DFT results

Bi<sub>2</sub>UO<sub>6</sub> (P-3m1)
functional: HSE06 hybrid DFT
calculated band gap: 2.68 eV

Ge<sub>3</sub>F<sub>8</sub> (P-1), treated as non-magnetic
functional: r2SCAN meta-GGA
calculated band gap: 4.76 eV

Rb<sub>3</sub>AuPb<sub>4</sub> (Imm2)
functional: HSE06 hybrid DFT
calculated least direct gap: 0.50 eV

chalcopyrite-type ZnSnSb<sub>2</sub>
functional: r2SCAN meta-GGA
volume: 31.5 Å³/atom

La<sub>4</sub>PdTl<sub>12</sub> (Im-3m)
functional: PBEsol, Reuss's bound at 300 K
Reuss bulk modulus at 300 K by PBEsol: 53.7 GPa

ordered Ge<sub>0.75</sub>Si<sub>0.25</sub> (P3m1)
functional: r2SCAN+rVV10
calculated band gap: 0.35 eV

Y<sub>3</sub>Sc<sub>2</sub>Ge<sub>3</sub> (P6<sub>3</sub>/mcm)
functional: r2SCAN meta-GGA
remark: the magnetic order is undecided
largest atomic moment: 0.15 μB
magnetisation: 0.04 T
size of the spin polarisation at Fermi level: 19 %
lead of parallel spins over the best other order: 2.8 meV per magnetic atom

Rb<sub>3</sub>Nb(O<sub>2</sub>)<sub>4</sub> (I-42m)
functional: DD-r2SCANH with spin-orbit coupling
calculated band gap: 7.03 eV

ZrCl<sub>4</sub> (P2/c)
functional: r2SCAN+rVV10
static dielectric constant: 5.9

LuSBr (Pmmn)
functional: r2SCAN+rVV10
calculated Kane energy of the transition across the least direct gap: 0.00 eV

HgCdAsBr (Pmma)
functional: r2SCAN+D4
holes' least distance to the next band, among the states near their edge: 0.00 eV
hole mass in the lightest direction: 0.19 mₑ
hole mass in the heaviest direction: 9.37 mₑ
holes' distance to the next band at their edge: 0.17 eV
mean mass of the heavier carrier: 0.52 mₑ

ZnGaAlSe<sub>4</sub> (I-4)
functional: r2SCAN+rVV10
density: 4.77 g/cm³
energy above competing phases: 1 meV/atom
cohesive energy: 3.62 eV/atom